Computed values

CH2CCH2* on CH3C-precovered Ir(111), 6.2 CH3C nm⁻², slab area 1.61 × 10⁻¹⁴ cm² per cell / r2SCAN+rVV10//rev-vdW-DF2 (remark: the same calculation in rev-vdW-DF2 missed its lab check on clean surfaces) / E_ads (negative if bound) -2.13 eV
hydroxylated (-111) face of monoclinic-phase ZrO2 bearing 4.5 bridging OH groups per square nanometer, surface Zr atom (bonded to 6 O, and to N of the adsorbate; 1.6 Å below the adsorbate-free surface's top heavy atom) beside intact adsorbed N2H4, adsorbed at a surface density of 0.75 × 10¹⁴ per cm² / HSE06 ΔSCF on r2SCAN+rVV10 geometries (remark: its lab check passed, but had no case like this; less sure for a transition metal in a compound) / zirconium 3d5/2 core-electron binding energy shift (ΔCEBE) from the same level in the substrate -0.28 eV
*CH3N(CH3)CH2CHN(CH3)CH3 decomposition to *CH3N(CH3)CH2CH + *N(CH3)2 over the Ni/Si-terminated (010) facet of NiSi (lattice constants b < a < c) / RPBE//rev-vdW-DF2 / forward activation barrier from the adsorbed reactant 0.69 eV
an O vacancy with added N near the interface of amorphous Hf0.5Zr0.5O2 on amorphous SiO2, 1.2 Å into the amorphous Hf0.5Zr0.5O2 from interface 1 / HSE06 (remark: one site in one model; the defect moves or rebonds away from this site) / total spin magnetic moment (q = +4) 1 Bohr magnetons / shortest bond length of the N atom, to O, charge state +4 1.124 Å / IAO charge of the N atom, charge state +4 0.13 e / peak single-atom spin from Hirshfeld population analysis, on N, in the +4 charge state 0.48 Bohr magnetons
CHCHC* decomposition to CHC* and CH* over the Si-terminated (210) facet of HfSi (lattice parameters ordered b < c < a) / harmonic transition-state theory on RPBE//rev-vdW-DF2 / log10 of the forward rate constant in s⁻¹ at 200 °C -2.8 / log10 of the forward rate constant in s⁻¹ at 300 °C 0.2 / log10 of the forward rate constant in s⁻¹ at 400 °C 2.2 / log10 of the site-normalized backward rate constant in s⁻¹ at unit coverages, 300 °C 4.8
atomic I adsorbed on Rh(111) precovered with 7.0 Cl per nm², 1.01 nm² cell / rev-vdW-DF2 (remark: this method missed its lab check on clean surfaces) / E_ads (negative if bound) -2.17 eV / change in adsorbate binding energy from the clean surface (positive = weakened, negative = strengthened) 1.23 eV
glassy Zr2Al2O7, one Kr atom, at one cell's bottleneck, in a ring of 2 Al, 3 Zr and 5 O atoms, centred 1.44 Å from the nearest atom of the undisturbed glass, closest contact Kr to O 2.47 Å / transition-state theory on r2SCAN+rVV10 (remark: not checked against measurements; a learned potential made the glass; bonds of the glass change; a lower path may be missing; uncertain by an order of magnitude or more; a real film may be far more permeable) / decadic logarithm of the gas permeability coefficient in mol·m⁻¹·s⁻¹·Pa⁻¹ for that cell at infinite dilution and 25 °C -137.1 / decadic logarithm of the gas permeability coefficient in mol·m⁻¹·s⁻¹·Pa⁻¹ for that cell at infinite dilution and 200 °C -91.9 / decadic logarithm of the gas permeability coefficient in mol·m⁻¹·s⁻¹·Pa⁻¹ for that cell at infinite dilution and 400 °C -68.9
Si substituting for W at the (114)[1-10] symmetric tilt grain boundary in C11b WSi2, substituting for W 2.5 Å from the boundary plane, one antisite atom per 0.82 nm² / r2SCAN (remark: not checked against measurements) / solute segregation energy, referenced to a substitutional site in bulk WSi2 (negative values favour segregation) -1.73 eV
the reaction Si2H6* → SiH3SiH2* + H* on Mo(321) precovered with 10.8 F per nm², 1.11 nm² cell / optB88-vdW//rev-vdW-DF2 (remark: the same calculation in rev-vdW-DF2 missed its lab check on clean surfaces' barriers; an adsorbate has partly split; an adsorbed state may be short-lived; it may split as it lands; the saddle is mainly another motion than the bond's breaking) / forward activation barrier from the adsorbed reactant 0.13 eV
unmodified TiN (100) surface, ordered monolayer of the alcohol C10H5F17O (R-OH → RO* + ½ H2, R = 1H,1H,2H,2H-perfluorodecyl), 2-molecule cell, 3.74 molecules/nm² / BEEF-vdW on rev-vdW-DF2 geometries (remark: not checked against measurements) / ΔE_rxn per molecule (vs uncoated surface + gas, negative if favourable) -2.05 eV / work function of the unfunctionalized surface 3.14 eV
beta-Ga2O3 (space group C2/m), vacancy of O next to interstitial H, on the O site with 3 Ga neighbours at a mean 1.91 Å, net spin 1 μB at charge +2 and 0 μB at charge +1, in a metastable form at charge +1 / HSE06 + one-dimensional multiphonon theory (remark: one charge is never the lowest (negative U); the pair isn't bound at some charges; such values missed their lab check badly, and real capture can be far faster) / direct multiphonon electron capture cross-section at 300 K, charge state +2 4.5e-14 cm² / direct multiphonon electron capture cross-section at 150 K, charge state +2 3.1e-14 cm² / electron capture coefficient C_n at 300 K by direct multiphonon capture, initial charge state +2 1e-06 cm³/s / activation energy of the electron capture cross-section near 300 K, charge state +2 0.03 eV
amorphous indium zinc oxide with an atomic In:Zn ratio of 1:5, Zn atom (bonded to 4 O; 3.57 Å from the defect) (the lower in coupling of 2 such) at an O vacancy (charge 0; the missing O was bonded to 1 In and 3 Zn; nearest metals Zn at 1.7 Å, Zn at 1.7 Å, Zn at 1.7 Å, In at 2.5 Å and In at 3.4 Å) / r2SCAN (remark: such values missed their lab check; a learned potential made the glass) / ⁶⁷Zn quadrupole coupling constant (C_Q) 15.9 MHz / η (EFG) 0.67
Pd monomer on bare GaAs(110) / HSE06//r2SCAN+rVV10 (remark: the same calculation in r2SCAN+rVV10 missed its lab check on barriers; it lies within the top layers, so is no ordinary adatom; the saddle lies beneath the surface) / hopping diffusion barrier along the second easiest direction 1.165 eV
Cl/Si0.5Ge0.5(100)-(2×1) at a coverage of 1 Cl per dimer atom, one impact of a neutral 35 eV Ar atom, incident along the surface normal, aim point 0.1 Å from the topmost Si, trajectory 0.64 Å from Cl (1.9 Å above the top) and 0.10 Å from a top Si, T = 0 K, depth measured down from the topmost host atom (negative above) / r2SCAN molecular dynamics (remark: one trajectory, not a mean) / slab KE at t = 437.3 fs 7.68 eV
h-boron nitride (space group P63/mmc), Al-O pair (Al(B)–O(N)), at the measured lattice, charge 0, spin 1/2, about Cs symmetry, nucleus: Al with 3 N at 1.78 to 2.26 Å and 1 O at 1.88 Å, part of the defect, 2.34 Å from the atom with the most spin / HSE06 / ²⁷Al nuclear quadrupole coupling constant (NQCC) 18.3 MHz / quadrupole asymmetry parameter 0.03 / net spin within the atom's Voronoi cell 0.264 electrons / s-projected spin magnetization within the atom's PAW sphere 0.056 electrons / spin-up minus spin-down p occupation in the atom's PAW sphere 0.074 electrons / d-orbital spin population in the atom's PAW sphere 0.013 electrons
gas-phase protolysis Rh(EtCp)(chd) + HI → Rh(chd)I + EtCpH, EtCpH: 1-ethylcyclopentadiene, chd: 1,3-cyclohexadiene / ωB97M-V//ωB97X-D3(BJ) (remark: this method missed its lab check on activation energies; the saddle lies below the separated products) / Δ‡H at 298 K (singlet PES, referenced to separated reactants) 55.7 kJ mol⁻¹
hydroxylated α-quartz SiO2(0001) (9.7 geminal OH/nm²), C atom (in C12H33N4Zr; bonded to 3 H and N; one of 4 alike) of reacted Zr(NEtMe)4 (turned into C12H33N4Zr (with H from the slab, on O)), adsorbed at a surface density of 0.70 × 10¹⁴ per cm² / HSE06 ΔSCF on r2SCAN+rVV10 geometries (remark: not checked against measurements; other products may be lower) / core-electron binding-energy shift, C 1s, relative to C bonded to 3 H and N in Zr(NEtMe)4 gas, averaged over 4 such sites -0.11 eV
extra gallium atom in amorphous SiOₓ where x = 1.75, q = +3, E_F = E_g/2 above the VBM, average of the lowest-energy sites of all cells / r2SCAN+rVV10 on r2SCAN geometries (remark: not checked against measurements; the glass is a bond-switching model) / E_sol (ref. bulk Ga) 6.74 eV / insertion energy relative to an isolated Ga atom 3.71 eV
amorphous Ga-Zn oxide (Ga:Zn = 1:1), O atom (bonded to 1 Ga and 3 Zn; 3.03 Å from the defect) at an O vacancy (charge +2; the missing O was bonded to 2 Ga and 1 Zn; nearest metals Zn at 1.8 Å, Ga at 2.0 Å, Ga at 2.4 Å, Ga at 3.0 Å and Zn at 3.2 Å) / r2SCAN (remark: such values missed their lab check; a learned potential made the glass) / ¹⁷O quadrupolar coupling constant C_Q 3.84 MHz / η (EFG) 0.61
pristine Au(111), ordered monolayer of the phosphonic acid C11H25O3P (R-PO(OH)2 → RPO3H* + ½ H2, R = undecyl), 2-molecule cell, 3.92 molecules/nm² / optB88-vdW on rev-vdW-DF2 geometries (remark: this kind of calculation missed its lab check; such changes were mostly too negative; noisy by about 0.05 eV; without the herringbone reconstruction) / overlayer-induced change in work function ΔW -0.58 eV
the gas-phase ion-pair formation e⁻ + InBr3(OMe2) → InBr2(OMe2)⁺ + Br⁻ + e⁻ / CCSD(T)//ωB97X-D3(BJ) (remark: not checked against measurements) / thermodynamic threshold (T = 0 K) 6.92 eV
zinc-blende indium monophosphide (space group F-43m), S-H pair (S(P)–H(i)), charge state 0, C_3v symmetry / HSE06 at r2SCAN's lattice (remark: the structure may be metastable in r2SCAN) / H–In bond length at the defect (64-site supercell, single k-point) 1.869 Å / average S–In bond length (3 bonds of the defect S, 64-site supercell, single k-point) 2.576 Å
glassy La2Si2O7, reaction Si-O + NH3 → Si-NH2 + H-O of one molecule with one Si-O bond, one low-TS site: 1.63 Å Si–O bond, target Si with 4 O nearest neighbours, departing O with 1 Si and 2 La nearest neighbours at angles of 100° and 130° to the bond, after reaction (product) / r2SCAN+rVV10 (remark: a learned potential made the glass; other bonds change too) / d(Si–O) between the attacked and leaving atoms 3.29 Å / distance between the attacked Si and the N of the molecule 1.74 Å / N–H distance (N from the molecule, H the transferred atom) 3.18 Å / O(leaving)–H(transferred) distance 0.98 Å
splitting of SiH3N(CH3)2* into N(CH3)2* and SiH3* on the scandium/silicon-terminated (010) face of ScSi (c the shortest axis, b the longest) / r2SCAN+rVV10//rev-vdW-DF2 (remark: not checked against measurements) / ΔE_r (each adsorbed species calculated separately) -0.09 eV
amorphous indium gallium oxide with an atomic In:Ga ratio of 1:2, Ga atom (bonded to 4 O; 2.79 Å from the defect) at an O vacancy holding one H (charge +1; as H on metal; the missing O was bonded to 3 Ga; nearest metals Ga at 1.6 Å, Ga at 2.8 Å, Ga at 2.9 Å, In at 3.1 Å and Ga at 3.5 Å) / r2SCAN (remark: such values missed their lab check; a learned potential made the glass) / quadrupole interaction constant C_Q of the ⁷¹Ga nucleus 13.2 MHz / η (EFG) 0.61
elementary step CH3CH(CH3)OH* → CH3CH(CH2)OH* + H* on Ru(0001) precovered with 1.9 cyclopentadienyl groups per nm², slab area 1.59 × 10⁻¹⁴ cm² per cell / r2SCAN+rVV10//rev-vdW-DF2 (remark: the same calculation in rev-vdW-DF2 missed its lab check on clean surfaces' barriers; any barrier to entering the layer is left out) / E_TS − E(gas-phase reactant) -0.22 eV
the gas-phase dissociation MgCp(iPr)⁻ → Mg(iPr)⁻ + Cp / ωB97M-V//ωB97X-D3(BJ) (remark: not checked against measurements; the ion is at best metastable) / dissociation energy at 0 K 2.58 eV
one N atom on free-standing monolayer H-phase MoS2 with a single S → O substitution in the upper S layer, placed at its deepest site / rev-vdW-DF2 on r2SCAN+rVV10 geometries (remark: bonds of the sheet break open) / total magnetic moment 1 Bohr magnetons
unmodified GaN (10-10) surface, ordered monolayer of the carboxylic acid C13H26O2 (R-COOH → RCOO* + H*, R = dodecyl, H* on a surface anion), 2-molecule cell, 4.06 molecules/nm² / rev-vdW-DF2 (remark: this kind of calculation missed its lab check; such tilts were far too large) / mean chain tilt from the substrate normal 46.5 degrees
diamond(111), with one H on each top C atom, etch step (*C)3CH + NF2(g) → (*C)3C• + NHF2(g) (NF2• taking H), 0.88 nm² cell / HSE06-D3(BJ)//r2SCAN+rVV10 with a CCSD(T) cluster correction (remark: this method missed its lab check on barriers; a state is metallic, and so sensitive to the k-mesh; its electronic state is in doubt; semilocal DFT tends to lower or remove radicals' barriers) / reaction barrier measured from the adsorbed initial state 1.19 eV / overall energy barrier (largest increase from any state to a subsequent one, including desorption) 1.27 eV
near-interfacial V_Si center in an Al2O3-on-Si(001) stack, on the Si side, 8.6 Å from interface 1 (Al2O3 on the top (001) face of Si), site with 4 Si nearest neighbors / HISS (remark: one site in one model; a nearby site is lower; a lower state of another sort isn't counted; the same calculation in HSE06 missed its lab check) / U_eff = E(q+1) + E(q−1) − 2E(q) at q = +1 0.70 eV
ordered ZnSe0.25S0.75 (space group P-43m), As atom occupying a Zn lattice site (As(Zn)), chemically ordered alloy / HSE06 / photoluminescence linewidth at 300 K for recombination of a valence-band hole with the defect in charge state 0 0.48 eV